First-principles data

Formula & Symmetry & Functional & Average volume per atom [A^3/atom] \\
\hline
MgGa2GeN4 & Pmm2 & PET-MAD-S 1.6 (machine-learned potential) & 12 \\